Calculated properties

Crystal & System & Theory & Remark & Result \\
\hline
AlN(0001) with θ(NH₂) = 0.75 and θ(NH₃) = 0.25 per top-layer Al atom & reaction N-H* + HfCp(NMe2)3 → N-Hf(NMe2)3* + CpH (HfCp(NMe2)3 = (cyclopentadienyl)tris(dimethylamido)hafnium), 1.00 nm² of surface per supercell & optB88-vdW//r2SCAN+rVV10 & not checked against measurements; other bonds change too; the polar slab has an unscreened field & reaction energy including product desorption, relative to the separated reactants 0.40 eV \\
the reaction NHNH* → NHN* + H* on Mo(321) & - & r2SCAN+rVV10//rev-vdW-DF2 & not checked against measurements & ΔE of reaction with adsorbates at infinite separation -0.48 eV \\
Si₀.₅Ge₀.₅(100)-(2×1) slab with every dimer atom bonded to a single Cl & etch step (*Ge)(*Si)SiCl2 + H(g) → (*Ge)SiHCl2 + *Si• (H• breaking the Si-Si back bond; once the site has reacted with 1 Cl2), periodic surface cell, 1.22 nm² in area & rev-vdW-DF2//r2SCAN+rVV10 & not checked against measurements; includes the strain of a crowded layer; one random arrangement of the alloy & ΔE_rxn (separated reactants → product, most favourable site found) -2.05 eV \\
reaction Ru(EtCp)2* → Ru(cyclo[C(CH2CH3)CCHCHCH])(EtCp)* + H* on Ru(10-15) & - & RPBE//rev-vdW-DF2 & this method puts whole depositions too far uphill & ΔE of reaction with adsorbates at infinite separation -2.36 eV \\
HfO₂ (amorphous) & reaction Hf-O + HBr → Hf-Br + H-O of one molecule with one Hf-O bond, one scissile bond of 2.21 Å selected for a low-lying transition state, with 7 O around the target Hf and 3 Hf around the leaving O, whose other bonds are at 93° and 122° to it & r2SCAN on r2SCAN+rVV10 geometries & the same calculation in r2SCAN+rVV10 missed its lab check on reaction energies; a learned potential made the glass; other bonds change too; the search is unsure in glasses with a metal; the molecule splits at another bond first; the attacked bond doesn't fully break & energy change on reaction, starting from the free gas and the gas-free glass (negative when favoured) 1.74 eV \\
clean TiN(100) surface & reaction MoCl5 → MoCl4* + Cl* at a full inhibitor layer of pyrrole (bound by pyrrole → C4H4N* + ½ H2; 3.9 per nm²), less one molecule per cell,, 1.78 nm² of surface per supercell & r2SCAN+rVV10 & not checked against measurements; the inhibitors move aside, over an unknown barrier & adsorbed-product state energy with respect to the isolated reactants -3.38 eV \\
the reaction CH3C(CH3)O* → CH3CCH3* + O* on Si-terminated C54-TiSi2(111) & - & RPBE//rev-vdW-DF2 & not checked against measurements & ΔE of reaction with adsorbates at infinite separation -0.50 eV \\
SiHF₂(ads) → SiF₂(ads) + H(ads) on the W(110) surface & - & RPBE//rev-vdW-DF2 & not checked against measurements & ΔE of reaction with adsorbates at infinite separation -0.13 eV \\